DFT results

| compound | symmetry | case | theory | remark | substitutional energy [eV] |
|---|---|---|---|---|---|
| intermetallic RuNi$_3$Al$_4$ | P4/mmm, No. 123 | iron on the nickel site (next to 8 Al and 6 Ni), 1/12 substitution | BEEF-vdW | doubtful: it includes the strain energy of another functional's geometry | 0.43 |
| yttrium ruthenium nickel silicide Y$_2$RuNi$_3$Si$_4$ | P$\bar{4}$m2, No. 115 | silver on the nickel site (4-fold site), 1/12 substitution | BEEF-vdW | doubtful: it includes the strain energy of another functional's geometry | 1.59 |
| intermetallic V$_3$Ir$_5$ | Amm2, No. 38 | silver on the iridium site (site 2 of 3), 1/20 substitution | HSE06 | doubtful: it includes the strain energy of another functional's geometry | 2.11 |
| lead aluminum niobium oxide Pb$_2$AlNbO$_6$ | Fm$\bar{3}$m, No. 225 | tin on the lead site, 1/8 substitution | r2SCAN | doubtful: the cell isn't fully relaxed | 0.61 |
| palladium bismuth sulfide Pd$_3$Bi$_2$S$_2$ | C2/m, No. 12 | manganese on the palladium site (site 2 of 3), 1/12 substitution | r2SCAN | - | -0.12 |
| barium ruthenium oxide Ba$_2$Ru$_7$O$_{18}$ | P$\bar{1}$, No. 2 | aluminum on the oxygen site (site 3 of 9), 1/18 substitution | PBEsol | - | 0.31 |
| ScInGa2N4 | C2/m | Si substituting for Ga, 1 in 8 | MACE-MPA-0+D3(BJ) (machine-learned potential) | - | -0.47 |
| intermetallic SrRu$_2$IrGa$_4$ | R$\bar{3}$m, No. 166 | manganese on the iridium site, 1/4 substitution | PET-OMat-S (machine-learned potential) | - | 0.42 |
| Pb6SSe2Te3 | P3m1 | I substituting for Se (site 2 of 2), 1 in 8 | PBEsol | doubtful | 0.14 |
| strontium magnesium iridium antimonide Sr$_2$MgIr$_4$Sb$_3$ | P$\bar{4}$m2, No. 115 | lead on the antimony site (5-fold site), 1/12 substitution | r2SCAN-L | - | 1.05 |
| intermetallic Y$_5$Rh$_2$Ag | Fmmm, No. 69 | magnesium on the silver site, 1/4 substitution | r2SCAN | - | 0.72 |
| CrIr3 | Pm-3m | Pt substituting for Ir, 1 in 24 | PBEsol | doubtful | 0.04 |
| Hf2Sn2S7Se | P3m1 | Pb substituting for Sn (next to 6 S), 1 in 6 | PET-OMat-S (machine-learned potential) | doubtful: it includes the strain energy of another functional's geometry | 1.30 |
| SrRu4Sb12 | Im-3 | In substituting for Sb, 1 in 24 | PBEsol | - | 1.02 |
| nickel indium phosphide Ni$_8$In$_2$P | P4/mmm, No. 123 | sulfur on the phosphorus site, 1/4 substitution | PBEsol | - | 0.72 |
| Ti$_2$HfGeO$_8$ | Immm, No. 71 | phosphorus on the oxygen site (next to 1 Hf and 2 Ti), 1/32 substitution | SevenNet-l3i5 (machine-learned potential) | - | 7.05 |